Simulation summary

According to r2SCAN, Cu [No. 225] ((111)[11-2] shear with a fixed superimposed hydrostatic pressure of 8 GPa, other stresses relaxed to their hydrostatic values, stress and strain in excess of the hydrostatic preload) has a d_min(Cu–Cu) at peak stress (neighbor pairs of the unstrained lattice) of 2.45 Å and a maximum Cu-Cu distance at maximum stress among pairs that are neighbors at zero strain of 2.62 Å.